[r2SCAN] ZnNbF6 in P312 (remark: doubtful: a missing or small moment may come from starting with too little spin, or none): frequency of the lowest Γ-point optical mode (negative values denote imaginary frequencies) = 95.59 1/cm
[AM05] MoW5 in P4/mmm: electronic density of states near the Fermi level (within about 0.2 eV) = 0.491 states/eV per atom
[PBEsol+U] Mg3Zn2S3Se2 in R3m: mean atomic volume = 22.2 A^3/atom
[PET-OMat-S (machine-learned potential)] HfMgNi2 in Immm: mean atomic volume = 14.9 A^3/atom
[r2SCAN] Sc3Si2 in P4/mbm: lattice parameter along the a axis = 7.006 Å, unit cell dimension c = 3.950 Å, mass per unit volume = 3.272 g/cm^3, nearest-neighbor distance averaged over all atoms = 2.655 Å
[r2SCAN] Br6In2NaY in R3, +1.8% shear strain between [0001] and [11-20] (remark: without LO-TO splitting): highest optical phonon frequency at Γ = 190 1/cm
[MACE-MPA-0 (machine-learned potential)] CuNiTe in P4/nmm: E_form = -0.06 eV per atom
[HSE06] BaNa2Y in P4/mmm (remark: doubtful: it relaxed to a cell whose proportions differ from the given one's by over 8%): E_form = 0.28 eV per atom
[r2SCAN] nickel metasilicate in R-3, on the lattice of NiGeO3: magnetization M = 0.40 μ_B/atom
[PBEsol] Be2CdTe5Zn2 in I-4m2 (remark: without LO-TO splitting): highest optical phonon frequency at Γ = 478 1/cm
[r2SCAN] Cu4As in I4/m, -1.2% uniaxial strain along [110]: mean atomic volume = 12.5 A^3/atom
[r2SCAN] AlBeGaSeTe3 in P1: E_form = -0.56 eV per atom